interstitial H in amorphous In-Zn oxide (In:Zn = 2:1), Fermi level at the conduction band minimum, against ½H2 by DD-PBE0 (remark: a learned potential made the glass; the activation energy is too high, to judge by measurements) => σ(E_f,min + Em,LR) over samples, q = +1 0.10 eV